{"formula": "O14Os3Sn4(0 1 0)", "sg": "Cmmm, orthorhombic", "xc": "learned potential, on a structure that it relaxed and DFT didn't", "E_ads(O) from an ML potential on its own relaxed geometry without DFT relaxation [eV]": 0.36, "E_ads(Cl) from an ML potential on its own relaxed geometry without DFT relaxation [eV]": -1.38, "E_ads(O) − E_ads(Cl) from an MLIP (MLIP-relaxed structure, no DFT relaxation) [eV]": 1.74}
{"formula": "Cd2SnGeN4", "sg": "Pc", "case": "(010) surface, slab: large", "xc": "learned potential, on a structure that it relaxed and DFT didn't", "E_ads(O) from an ML potential on its own relaxed geometry without DFT relaxation [eV]": 2.14, "E_ads(S) from an ML potential on its own relaxed geometry without DFT relaxation [eV]": -0.50, "E_ads(O) − E_ads(S) from an MLIP (MLIP-relaxed structure, no DFT relaxation) [eV]": 2.64}
{"formula": "Pb2Pd3Pt3Si(10-10)", "sg": "P-62m, hexagonal", "case": "slab: large", "xc": "learned potential, on a structure that it relaxed and DFT didn't", "E_ads(O) from an ML potential on its own relaxed geometry without DFT relaxation [eV]": 1.82, "adsorption energy of OH predicted by a machine-learned interatomic potential on its own optimized structure, with no DFT optimization [eV]": 0.46, "O adsorption energy minus OH adsorption energy from a machine-learned potential (geometry optimised with that potential, not DFT) [eV]": 1.36}
{"formula": "Zr9Ta7N24", "sg": "R-3", "case": "(40-41) surface, slab: large", "xc": "learned potential, on a structure that it relaxed and DFT didn't", "E_ads(O) from an ML potential on its own relaxed geometry without DFT relaxation [eV]": 1.53}
{"formula": "NiPt(0001)", "sg": "R-3m, rhombohedral", "case": "slab: large", "xc": "learned potential, on a structure that it relaxed and DFT didn't", "E_ads(O) from an ML potential on its own relaxed geometry without DFT relaxation [eV]": -0.30}